First-principles data

| Crystal | Space group | Case | Theory | Remark | Vertical emission energy for radiative hole capture at charge state 0 [eV] | Vertical optical ionization energy, hole to the valence band, initial charge state +1 [eV] |
|---|---|---|---|---|---|---|
| monoclinic HfO2 | P21/c | Nb on Hf's site next to a vacancy of O, on the O site with 4 Hf neighbours at a mean 2.20 Å, net spin 0 μB at charge +1 and 1 μB at charge 0 | HSE | the host also self-traps holes; such energies were too low in their lab check | 3.05 | 4.71 |